Simulation summary

Crystal	Space group	Case	Method	Site-projected magnetic moment of the outermost Co atoms [Bohr magnetons]
cobalt thiogallate (CoGa2S4)	I-4	(001) slab, top layer half a layer of Ga, then 2 S	r2SCAN	2.19